Simulation summary

According to PBE-D4, GaSc[Rh(CN)6]2 has a stiffness under even strain of 38.7 GPa, a binding of H2O of 30.2 kJ/mol and a largest sphere that fits of 3.87 Å.

At the PBE-D4 level, laumontite-type SiGeO4 incorporating 12 CF2 bridging units shows a stiffness under even strain of 27.1 GPa, a static permittivity of 4.64 and a density of 2.71 g/cm³.

According to the DFT code (rVV10), the beryllium ZIF whose ligands have Cl, H and H at positions 2, 4 and 5, respectively has a stiffness under even strain of 14.6 GPa, a refractive index of 1.423 and a static permittivity of 2.22.